Calculations on an In atom (neighbours O at 2.07, 2.12, 2.12, 2.18 and 2.18 Å; nearest metal Zn at 2.91 Å; 4.66 Å from the defect) at an O vacancy with one H 3.4 Å away (charge 0; as H on metal; the missing O was bonded to 1 Ga and 3 Zn; the metals nearest to the vacant site are Zn at 1.8 Å, Ga at 1.8 Å, Zn at 2.9 Å, Zn at 3.4 Å and Zn at 3.4 Å) in amorphous In-Ga-Zn-O (In:Ga:Zn = 1:1:2) with HSE06 on r2SCAN geometries (remark: not checked against measurements; a learned potential made the glass; this method's Ga and In couplings were 30 to 70% too small in two measured radicals; the isotropic part lacks core polarization; this form is never the stable one in HSE06) yield an isotropic ¹¹⁵In hyperfine coupling of 41.2 MHz, a principal ¹¹⁵In hyperfine value (smallest in size) of 38.5 MHz, a principal ¹¹⁵In hyperfine value (middle in size) of 39.0 MHz and a principal ¹¹⁵In hyperfine value (largest in size) of 46.1 MHz.